Compound; Space group; Method; Remark; Photon energy at which the direct absorption coefficient reaches 1 μm⁻¹ [eV]; Computed optical absorption onset relative to Eg [eV]; Photon energy at which the direct absorption coefficient reaches 10 μm⁻¹ [eV]; Coefficient of direct absorption for 589 nm light [per μm]; η_max of an ideal 0.5 μm thick solar cell (direct transitions only) [%]
Na3DyBi2S6; C2/m; r2SCAN shifted to the HSE06 gap; 4f levels left out; 3.29; 0.53; 3.39; 0.00; 2.3
C₁₀H₁₆N₁₀OS₂; P1̄, no. 2; r2SCAN+rVV10 shifted to the HSE06 gap; -; 3.21; 0.06; 3.28; 0.00; 2.7
C18H13BrS; P-1; r2SCAN+rVV10 shifted to the HSE06 gap; -; 3.48; 0.08; 3.82; 0.00; 1.3
Bi₂Ga₂O₇Rb₂; P3̄m1, no. 164; r2SCAN shifted to the HSE06 gap; -; 4.68; 0.14; 4.89; 0.00; 0.0
Er2Te4SO14; P-1; r2SCAN shifted to the HSE06 gap; 4f levels left out; 5.00; 0.11; 5.27; 0.00; 0.0
C10H10Li2O8S2; P21/c; r2SCAN+rVV10 shifted to the HSE06 gap; -; 3.80; 0.00; 4.00; 0.00; 0.2
C₁₄H₁₀MnN₆O₄; Cc, no. 9; r2SCAN+rVV10 shifted to the HSE06 gap; -; 5.08; 1.48; 5.31; 0.00; 0.2
Cd3O2(SO4); P-1; r2SCAN shifted to the HSE06 gap; -; 3.37; 0.21; 4.80; 0.00; 1.6
Al₂F₇Rb; P2/m, no. 10; r2SCAN shifted to the HSE06 gap; -; 9.60; 0.38; 10.72; 0.00; 0.0
lead zirconate (PbZrO₃); Cm, no. 8; r2SCAN shifted to the HSE06 gap; -; 3.85; 0.20; 4.68; 0.00; 0.2
layered LiCoO2; R-3m; r2SCAN+U shifted to the HSE06 gap; -; 4.31; 0.08; 4.42; 0.00; 0.0
Cl₉CsMn₄; I4₁/a, no. 88; r2SCAN+U+rVV10 shifted to the HSE06 gap; -; 5.38; 0.09; 5.85; 0.00; 0.0